Calculated properties

compound & system & functional & remark & force pulling the NH3 back (at 134.8 fs) [eV/Å] \\
\hline
GaN(0001) with 0.75 ML NH$_2$ and 0.25 ML NH$_3$ on top Ga sites & recoil ejection of NH3 from the surface, recoil: 2.521 eV to whole NH$_3$, direction: outward normal, surface attachment: 1 N-Ga bond, depth of group's N below highest atom: 0.55 Å, cell: 1.05 nm², temperature: 0 K, one trajectory & r²SCAN molecular dynamics & may be off, as the trajectory didn't conserve energy well & 0.01 \\